Relaxed structures from a DFT study of these cases, among others:
- a bilayer of SnSSe (Se-Sn-S from the bottom) on SnSSe (S-Sn-Se from the bottom) in AbC AbC stacking; sites lettered from the bottom, anions in capitals
- a bilayer of SnSSe (Se-Sn-S from the bottom) on SnSSe (S-Sn-Se from the bottom) in AbC BcA stacking; sites lettered from the bottom, anions in capitals
- a bilayer of SnSSe (Se-Sn-S from the bottom) on SnSSe (S-Sn-Se from the bottom) midway between AbC AbC and AbC BcA stacking; sites lettered from the bottom, anions in capitals
- a bilayer of SnSSe (Se-Sn-S from the bottom) on SnSSe (S-Sn-Se from the bottom) in AbC CaB stacking; sites lettered from the bottom, anions in capitals
- a bilayer of SnSSe (Se-Sn-S from the bottom) on SnSSe (S-Sn-Se from the bottom) sliding from AbC AbC to AbC BcA stacking; sites lettered from the bottom, anions in capitals
- a bilayer of SnSSe (Se-Sn-S from the bottom) on SnSSe (S-Sn-Se from the bottom) with its upper layer shifted 1/6 of the cell's long diagonal from AbC CaB stacking; sites lettered from the bottom, anions in capitals
- a bilayer of SnSSe (Se-Sn-S from the bottom) on SnSSe (S-Sn-Se from the bottom) with its upper layer shifted 5/12 of the cell's long diagonal from AbC CaB stacking; sites lettered from the bottom, anions in capitals
- a bilayer of SnSSe (Se-Sn-S from the bottom) on SnSSe (S-Sn-Se from the bottom) with its upper layer shifted 7/12 of the cell's long diagonal from AbC CaB stacking; sites lettered from the bottom, anions in capitals

They can include metastable forms, forms that only their symmetry keeps from distorting, and reference structures, such as a clean host or a free molecule. Many lattices were held, and may come from another functional.

A free-standing sheet (2 S, 2 Se and 2 Sn atoms), relaxed in r2SCAN+rVV10:
6
Lattice="3.2357 -1.8681 0 3.2357 1.8681 0 0 0 24" pbc="T T F"
S 0 0 7.018
Sn 2.157 0 8.466
Se 4.314 0 10.068
Se 4.314 0 13.932
Sn 0 0 15.534
S 2.157 0 16.982

A free-standing sheet (2 S, 2 Se and 2 Sn atoms), relaxed in r2SCAN+rVV10 with the layers' lateral shift held:
6
Lattice="3.2357 -1.8681 0 3.2357 1.8681 0 0 0 24" pbc="T T F"
S 0.006 0 7.153
Sn 2.16 0 8.601
Se 4.305 0 10.203
Se 5.402 0 13.797
Sn 1.076 0 15.399
S 3.229 0 16.847

A free-standing sheet (2 S, 2 Se and 2 Sn atoms), relaxed in r2SCAN+rVV10:
6
Lattice="3.2357 -1.8681 0 3.2357 1.8681 0 0 0 24" pbc="T T F"
S 0 0 7.356
Sn 2.157 0 8.803
Se 4.314 0 10.405
Se 0 0 13.595
Sn 2.157 0 15.197
S 4.314 0 16.644

A free-standing sheet (2 S, 2 Se and 2 Sn atoms), relaxed in r2SCAN+rVV10 with the layers' lateral shift held:
6
Lattice="3.2357 -1.8681 0 3.2357 1.8681 0 0 0 24" pbc="T T F"
S 6.466 0 7.323
Sn 2.155 0 8.77
Se 4.322 0 10.372
Se 0.531 0 13.628
Sn 2.699 0 15.23
S 4.859 0 16.677

A free-standing sheet (2 S, 2 Se and 2 Sn atoms), relaxed in r2SCAN+rVV10 with the layers' lateral shift held:
6
Lattice="3.2357 -1.8681 0 3.2357 1.8681 0 0 0 24" pbc="T T F"
S 6.467 0 7.287
Sn 2.156 0 8.734
Se 4.32 0 10.335
Se 1.073 0 13.665
Sn 3.237 0 15.266
S 5.397 0 16.713

A free-standing sheet (2 S, 2 Se and 2 Sn atoms), relaxed in r2SCAN+rVV10 with the layers' lateral shift held:
6
Lattice="3.2357 -1.8681 0 3.2357 1.8681 0 0 0 24" pbc="T T F"
S 6.47 0 7.296
Sn 2.157 0 8.742
Se 4.315 0 10.343
Se 1.617 0 13.657
Sn 3.775 0 15.258
S 5.933 0 16.704

A free-standing sheet (2 S, 2 Se and 2 Sn atoms), relaxed in r2SCAN+rVV10:
6
Lattice="3.2357 -1.8681 0 3.2357 1.8681 0 0 0 24" pbc="T T F"
S 0 0 7.324
Sn 2.157 0 8.77
Se 4.314 0 10.37
Se 2.157 0 13.63
Sn 4.314 0 15.23
S 0 0 16.676

A free-standing sheet (2 S, 2 Se and 2 Sn atoms), relaxed in r2SCAN+rVV10 with the layers' lateral shift held:
6
Lattice="3.2357 -1.8681 0 3.2357 1.8681 0 0 0 24" pbc="T T F"
S 6.468 0 7.145
Sn 2.155 0 8.592
Se 4.32 0 10.194
Se 3.23 0 13.806
Sn 5.395 0 15.408
S 1.082 0 16.855

A free-standing sheet (2 S, 2 Se and 2 Sn atoms), relaxed in rev-vdW-DF2:
6
Lattice="3.2545 -1.879 0 3.2545 1.879 0 0 0 24" pbc="T T F"
S 0 0 7.026
Sn 2.17 0 8.494
Se 4.339 0 10.121
Se 4.339 0 13.879
Sn 0 0 15.506
S 2.17 0 16.974

A free-standing sheet (2 S, 2 Se and 2 Sn atoms), relaxed in rev-vdW-DF2 with the layers' lateral shift held:
6
Lattice="3.2545 -1.879 0 3.2545 1.879 0 0 0 24" pbc="T T F"
S 0.009 0 7.174
Sn 2.174 0 8.641
Se 4.326 0 10.269
Se 5.437 0 13.731
Sn 1.08 0 15.359
S 3.246 0 16.826

A free-standing sheet (2 S, 2 Se and 2 Sn atoms), relaxed in rev-vdW-DF2:
6
Lattice="3.2545 -1.879 0 3.2545 1.879 0 0 0 24" pbc="T T F"
S 0 0 7.401
Sn 2.17 0 8.868
Se 4.339 0 10.496
Se 0 0 13.504
Sn 2.17 0 15.132
S 4.339 0 16.599

A free-standing sheet (2 S, 2 Se and 2 Sn atoms), relaxed in rev-vdW-DF2 with the layers' lateral shift held:
6
Lattice="3.2545 -1.879 0 3.2545 1.879 0 0 0 24" pbc="T T F"
S 6.5 0 7.359
Sn 2.166 0 8.826
Se 4.352 0 10.454
Se 0.53 0 13.546
Sn 2.716 0 15.174
S 4.89 0 16.641

A free-standing sheet (2 S, 2 Se and 2 Sn atoms), relaxed in rev-vdW-DF2 with the layers' lateral shift held:
6
Lattice="3.2545 -1.879 0 3.2545 1.879 0 0 0 24" pbc="T T F"
S 6.502 0 7.308
Sn 2.167 0 8.775
Se 4.349 0 10.402
Se 1.075 0 13.598
Sn 3.257 0 15.225
S 5.431 0 16.692

A free-standing sheet (2 S, 2 Se and 2 Sn atoms), relaxed in rev-vdW-DF2 with the layers' lateral shift held:
6
Lattice="3.2545 -1.879 0 3.2545 1.879 0 0 0 24" pbc="T T F"
S 6.507 0 7.31
Sn 2.17 0 8.776
Se 4.342 0 10.402
Se 1.625 0 13.598
Sn 3.797 0 15.224
S 5.969 0 16.69

A free-standing sheet (2 S, 2 Se and 2 Sn atoms), relaxed in rev-vdW-DF2:
6
Lattice="3.2545 -1.879 0 3.2545 1.879 0 0 0 24" pbc="T T F"
S 0 0 7.336
Sn 2.17 0 8.801
Se 4.339 0 10.427
Se 2.17 0 13.573
Sn 4.339 0 15.199
S 0 0 16.664

A free-standing sheet (2 S, 2 Se and 2 Sn atoms), relaxed in rev-vdW-DF2 with the layers' lateral shift held:
6
Lattice="3.2545 -1.879 0 3.2545 1.879 0 0 0 24" pbc="T T F"
S 6.505 0 7.153
Sn 2.167 0 8.621
Se 4.346 0 10.248
Se 3.248 0 13.752
Sn 5.427 0 15.379
S 1.089 0 16.847

A free-standing sheet (2 S, 2 Se and 2 Sn atoms), relaxed in optB86b-vdW:
6
Lattice="3.2483 -1.8754 0 3.2483 1.8754 0 0 0 24" pbc="T T F"
S 0 0 7.027
Sn 2.166 0 8.495
Se 4.331 0 10.123
Se 4.331 0 13.877
Sn 0 0 15.505
S 2.166 0 16.973

A free-standing sheet (2 S, 2 Se and 2 Sn atoms), relaxed in optB86b-vdW with the layers' lateral shift held:
6
Lattice="3.2483 -1.8754 0 3.2483 1.8754 0 0 0 24" pbc="T T F"
S 0.009 0 7.172
Sn 2.17 0 8.64
Se 4.318 0 10.268
Se 5.427 0 13.732
Sn 1.078 0 15.36
S 3.24 0 16.828

A free-standing sheet (2 S, 2 Se and 2 Sn atoms), relaxed in optB86b-vdW:
6
Lattice="3.2483 -1.8754 0 3.2483 1.8754 0 0 0 24" pbc="T T F"
S 0 0 7.393
Sn 2.166 0 8.861
Se 4.331 0 10.489
Se 0 0 13.511
Sn 2.166 0 15.139
S 4.331 0 16.607

A free-standing sheet (2 S, 2 Se and 2 Sn atoms), relaxed in optB86b-vdW with the layers' lateral shift held:
6
Lattice="3.2483 -1.8754 0 3.2483 1.8754 0 0 0 24" pbc="T T F"
S 6.488 0 7.354
Sn 2.162 0 8.822
Se 4.343 0 10.45
Se 0.529 0 13.55
Sn 2.711 0 15.178
S 4.881 0 16.646

A free-standing sheet (2 S, 2 Se and 2 Sn atoms), relaxed in optB86b-vdW with the layers' lateral shift held:
6
Lattice="3.2483 -1.8754 0 3.2483 1.8754 0 0 0 24" pbc="T T F"
S 6.49 0 7.302
Sn 2.163 0 8.77
Se 4.341 0 10.397
Se 1.073 0 13.603
Sn 3.251 0 15.23
S 5.421 0 16.698

A free-standing sheet (2 S, 2 Se and 2 Sn atoms), relaxed in optB86b-vdW with the layers' lateral shift held:
6
Lattice="3.2483 -1.8754 0 3.2483 1.8754 0 0 0 24" pbc="T T F"
S 6.494 0 7.305
Sn 2.165 0 8.772
Se 4.334 0 10.399
Se 1.622 0 13.601
Sn 3.79 0 15.228
S 5.958 0 16.695

A free-standing sheet (2 S, 2 Se and 2 Sn atoms), relaxed in optB86b-vdW:
6
Lattice="3.2483 -1.8754 0 3.2483 1.8754 0 0 0 24" pbc="T T F"
S 0 0 7.332
Sn 2.166 0 8.798
Se 4.331 0 10.424
Se 2.166 0 13.576
Sn 4.331 0 15.202
S 0 0 16.668

A free-standing sheet (2 S, 2 Se and 2 Sn atoms), relaxed in optB86b-vdW with the layers' lateral shift held:
6
Lattice="3.2483 -1.8754 0 3.2483 1.8754 0 0 0 24" pbc="T T F"
S 6.493 0 7.151
Sn 2.163 0 8.619
Se 4.338 0 10.246
Se 3.241 0 13.754
Sn 5.417 0 15.381
S 1.087 0 16.849

A free-standing sheet (2 S, 2 Se and 2 Sn atoms), relaxed in LDA:
6
Lattice="3.2009 -1.848 0 3.2009 1.848 0 0 0 24" pbc="T T F"
S 0 0 7.1
Sn 2.134 0 8.55
Se 4.268 0 10.157
Se 4.268 0 13.843
Sn 0 0 15.45
S 2.134 0 16.9

A free-standing sheet (2 S, 2 Se and 2 Sn atoms), relaxed in LDA with the layers' lateral shift held:
6
Lattice="3.2009 -1.848 0 3.2009 1.848 0 0 0 24" pbc="T T F"
S 0.007 0 7.258
Sn 2.138 0 8.708
Se 4.257 0 10.316
Se 5.346 0 13.684
Sn 1.063 0 15.292
S 3.194 0 16.742

A free-standing sheet (2 S, 2 Se and 2 Sn atoms), relaxed in LDA:
6
Lattice="3.2009 -1.848 0 3.2009 1.848 0 0 0 24" pbc="T T F"
S 0 0 7.517
Sn 2.134 0 8.967
Se 4.268 0 10.578
Se 0 0 13.422
Sn 2.134 0 15.033
S 4.268 0 16.483

A free-standing sheet (2 S, 2 Se and 2 Sn atoms), relaxed in LDA with the layers' lateral shift held:
6
Lattice="3.2009 -1.848 0 3.2009 1.848 0 0 0 24" pbc="T T F"
S 6.392 0 7.472
Sn 2.13 0 8.922
Se 4.281 0 10.532
Se 0.52 0 13.468
Sn 2.671 0 15.078
S 4.811 0 16.528

A free-standing sheet (2 S, 2 Se and 2 Sn atoms), relaxed in LDA with the layers' lateral shift held:
6
Lattice="3.2009 -1.848 0 3.2009 1.848 0 0 0 24" pbc="T T F"
S 6.393 0 7.413
Sn 2.131 0 8.863
Se 4.28 0 10.471
Se 1.055 0 13.529
Sn 3.204 0 15.137
S 5.344 0 16.587

A free-standing sheet (2 S, 2 Se and 2 Sn atoms), relaxed in LDA with the layers' lateral shift held:
6
Lattice="3.2009 -1.848 0 3.2009 1.848 0 0 0 24" pbc="T T F"
S 6.398 0 7.412
Sn 2.134 0 8.861
Se 4.272 0 10.468
Se 1.596 0 13.532
Sn 3.735 0 15.139
S 5.872 0 16.588

A free-standing sheet (2 S, 2 Se and 2 Sn atoms), relaxed in LDA:
6
Lattice="3.2009 -1.848 0 3.2009 1.848 0 0 0 24" pbc="T T F"
S 0 0 7.443
Sn 2.134 0 8.891
Se 4.268 0 10.497
Se 2.134 0 13.503
Sn 4.268 0 15.109
S 0 0 16.557

A free-standing sheet (2 S, 2 Se and 2 Sn atoms), relaxed in LDA with the layers' lateral shift held:
6
Lattice="3.2009 -1.848 0 3.2009 1.848 0 0 0 24" pbc="T T F"
S 6.4 0 7.231
Sn 2.132 0 8.681
Se 4.272 0 10.288
Se 3.196 0 13.712
Sn 5.337 0 15.319
S 1.069 0 16.769

A free-standing sheet (2 S, 2 Se and 2 Sn atoms), relaxed in r2SCAN+rVV10 with the layers' lateral shift held:
6
Lattice="3.2357 -1.8681 0 3.2357 1.8681 0 0 0 24" pbc="T T F"
S 3.233 1.862 7.232
Sn 2.156 -0.003 8.679
Se 4.319 0.01 10.281
Se 1.074 0.457 13.719
Sn 3.237 0.47 15.321
S 5.396 0.473 16.768
